DFT results

- HfCp2(NH) adsorbed on Hf/N-terminated HfN(100): rev-vdW-DF2 (remark: an adsorbate's ring lies on the surface, and has nearly left its metal) d(C–H) in the adsorbate 1.18 Å, longest C-C bond length in the adsorbate 1.49 Å, d(Hf–N) in the adsorbate 2.01 Å